Simulation summary

| Compound | System | Functional | Adsorption-induced change in cell dipole moment, positive with the positive end outward [e Å] | Φ(with adsorbate) − Φ(without adsorbate) [eV] | Adsorption-energy ZPE correction [eV] | Molar entropy of adsorption (harmonic) at 250 °C and 1 bar [J/(mol K)] |
|---|---|---|---|---|---|---|
| bare (100) face of TiN | acetone adsorbed, A = 1.16 nm² per cell | r²SCAN+rVV10 | -0.36 | 0.54 | 0.02 | -203 |